Computed values

1. amorphous phase of In-Ga-Zn-O with 2:1:3 cation stoichiometry, 36 Zn atoms, non-defective cell, melt-quench realization 3: DFT-r2SCAN (remark: such values missed their lab check; a learned potential made the glass) site-averaged absolute value of C_Q for ⁶⁷Zn (all Zn sites) 22.7 MHz, average absolute nuclear quadrupole coupling constant (C_Q) of ⁶⁷Zn for the 31 sites with 4-fold oxygen coordination 21.4 MHz